DFT results

## Hf4SbAs2P in P-6m2, substitutional indium impurity at the antimony site (In_Sb), 1 out of 4
DFT (r2SCAN) results
remark: doubtful
substitution energy: 1.50 eV

## K2NaScF6, (100) slab, thickness of about 12 Å, with substitution of the outermost F by H
HISS results
calculated band-gap energy: 4.66 eV

## CaPtAl in P4/nmm, (100) surface, 4.2 Å slab
AM05 results
remark: doubtful: it includes the strain energy of another functional's geometry
surface energy γ: 1.15 J/m²

## Ti2N2S in Cmc21, (010) surface, 5.9 Å slab
DFT (r2SCAN) results
E_vac − E_VBM: 5.46 eV

## CdZn2Se2Te in Cm, substitutional chlorine impurity at the selenium site (Cl_Se) (next to 4 Zn), 1 out of 12
PET-MAD-S 1.6 (machine-learned potential) results
substitution energy: 0.27 eV

## InAl2As3 in Pmn21
PET-OMat-S (machine-learned potential) results
Voigt–Reuss–Hill shear modulus: 33.96 GPa
Young's modulus (Voigt–Reuss–Hill average): 85.69 GPa
Hill-averaged Poisson ratio: 0.262
hardness (Vickers, empirical estimate): 5.127 GPa
vL (polycrystal): 4.951 km/s
S-wave velocity of the polycrystalline material: 2.813 km/s

## Sn2Pt3S2Se8 in P3m1, P substituting for S (next to 3 Pt), 1 in 6
DFT (r2SCAN) results
remark: doubtful: it includes the strain energy of another functional's geometry
substitution energy: 0.39 eV

## Pd4Te in P-421c, (110) surface, 11.4 Å slab
r2SCAN+SOC results
average DOS within approximately ±0.2 eV of the Fermi level: 0.806 states/eV per atom